DFT results

Formula; Case; Method; Si-F distance at the transition state (a bond that the reaction forms) [Å]; O-C distance at the transition state (a bond that the reaction forms) [Å]; Scissile F–C bond length in the transition structure [Å]; Scissile Si–O bond length in the transition structure [Å]; Lower bound on the magnitude of the TS imaginary frequency [cm^-1]
α-cristobalite SiO2(101) with 4.9 single silanols per nm²; "etch step (*CH2)(*O)2SiF + CH3F(g) → (*CH2)(*O)SiF2 + *OCH3 (CH3F breaking the Si-O back bond; CH2 in place of one of the site's O neighbours), 1.63 nm² cell"; r2SCAN+rVV10; 1.74; 2.25; 2.10; 1.77; 421